Formula & Case & Functional & Remark & Result \\
\hline
bare TiN(100) & N atom (in C6H18N3Sn; bonded to 2 C and Sn) of reacted Sn(NMe2)4 (split into C6H18N3Sn (on Ti) and C2H6N (on Ti)), coverage 0.86 per nm² & r2SCAN ΔSCF on r2SCAN+rVV10 geometries & its lab check passed, but had no case like this; other products may be lower & initial-state N 1s chemical shift referenced to the substrate signal -0.32 eV \\
α-quartz silicon dioxide & Te$_{\mathrm{O}}$ center, charge 0, atom: O with 2 Si at 1.61 to 1.63 Å, 3.5 Å from the defect & PBEsol ΔSCF on r2SCAN geometries & such values missed their lab check & O 1s core-level shift relative to the perfect crystal -0.06 eV \\
diamond (carbon) & Y$_{\mathrm{C}}$ center, q = -1, without phonon-carrier scattering & PBEsol (partly with r2SCAN force constants) + T-matrix and Boltzmann transport & the same calculation in r2SCAN missed its lab check on dopants that give free carriers; from a small supercell, whose images affect the defect strongly & number density of defects degrading the 300 K lattice thermal conductivity by 10% 1.1e+18 cm⁻³; number density of defects degrading the 300 K lattice thermal conductivity by 50% 1.5e+19 cm⁻³ \\
an isolated pair of neutral S and V atoms & lowest electronic state found, relative to the separate atoms & scalar-relativistic MP2 & not checked against measurements & two-body interaction energy at 0.2 Å separation 7153.4 eV; two-body interaction energy at 0.25 Å separation 4594.9 eV; two-body interaction energy at 0.3 Å separation 3043.0 eV; two-body interaction energy at 0.35 Å separation 2068.0 eV; two-body interaction energy at 0.4 Å separation 1457.8 eV; two-body interaction energy at 0.45 Å separation 1062.6 eV \\
InGaZnO$_{4}$ (amorphous, low density, 5.24 g/cm³) & In atom (bonded to 5 O at 2.02 to 2.36 Å), non-defective cell, melt-quench realization 4 & LAK on r2SCAN geometries & such values missed their lab check, which had only other elements; a learned potential made the glass & indium-115 quadrupolar coupling C_Q 144 MHz \\
Os adsorbed on free-standing single-layer 2H-MoTe$_{2}$ & - & rev-vdW-DF2 & the same atoms are lower as another defect; not checked against measurements & charge-neutral formation energy, hcp Os reference 5.66 eV \\
clean Ru(0001) surface & reaction MoCl5 → MoCl4* + Cl* at a full inhibitor layer of ethanol (bound by EtOH → C2H5O* + ½ H2; 5.7 per nm²), less one molecule per cell,, 1.57 nm² of surface per supercell & rev-vdW-DF2//r2SCAN+rVV10 & not checked against measurements; the inhibitors move aside, over an unknown barrier & adsorbed-product state energy with respect to the isolated reactants -3.62 eV \\
gas-phase dissociative ionization e⁻ + Ir(Me-amd) → Ir + Me-amd⁺ (rearranged) + 2 e⁻ & Me-amd: N,N'-dimethylacetamidinato & r2SCAN-D4//ωB97X-D3(BJ) & not checked against measurements; includes a large, rough spin-orbit shift & thermochemical threshold at 0 K 11.28 eV \\
Ru substituting for Al at the Σ5 (210)[001] symmetric tilt grain boundary in L1_2-Al$_{3}$Sc & one impurity atom per 1.12 nm² & PBEsol & not checked against measurements & solute-induced change in the work of separation per solute atom in the Rice-Wang model, lowest-energy site on either fracture surface (negative = embrittling) 0.80 eV \\
O vacancy with added N near the amorphous Al$_{2}$O$_{3}$/amorphous In$_{3}$GaZn$_{2}$O$_{8}$ interface & z = 0.4 Å into amorphous In$_{3}$GaZn$_{2}$O$_{8}$, with z = 0 at interface 1 & HSE06 & one site in one model; this method missed its lab check & (+1/0) charge transition level above the a-In$_{3}$GaZn$_{2}$O$_{8}$ VBM 1.11 eV \\
NbOF → NbO + F (gas phase) & - & ωB97M-V//ωB97X-D3(BJ) & not checked against measurements & bond strength (BDE, 0 K) 5.86 eV \\
a-Al$_{2}$O$_{3}$ (7.2 OH/nm²) & reaction O-H* + Hf(NMe2)4 → O-Hf(NMe2)3* + HNMe2 (Hf(NMe2)4 = tetrakis(dimethylamido)hafnium) at a full inhibitor layer of ethanol (bound by EtOH + OH* → C2H5O* + H2O; 5.4 per nm²), less one molecule per cell,, 1.11 nm² of surface per supercell & r2SCAN+rVV10 & not checked against measurements; one patch of a glass that a learned potential made; the slab has a lower form & adsorbed-product state energy with respect to the isolated reactants -0.26 eV; ΔE$_{r}$ for non-interacting reactants going to non-interacting products 0.35 eV \\